Simulation summary

With DFT (LDA), we obtain for Ta$_{2}$WRu [P4/mmm, No. 123] (+3% [110] uniaxial strain) a computed band gap of 0.0 eV.
With DFT (r2SCAN), we obtain for wurtzite ZnO [P63mc] (-0.5% uniaxial strain along [11-20]) a computed band gap of 1.3 eV. Measurements on unstrained ZnO (adamantine, P63mc) find a band gap of 3.3 eV (300 K).